## Hf$_{3}$Se (space group No. 63)
r2SCAN results
net magnetic moment μ: 0.0 μB per atom

## calcium selenide (CaSe) (space group No. 194)
r2SCAN results
calculated bandgap: 2.9 eV
measured: CaSe (NaCl type, Fm-3m): band gap = 3.85 eV (single crystal, 2 K, indirect, X conduction band to Gamma valence band)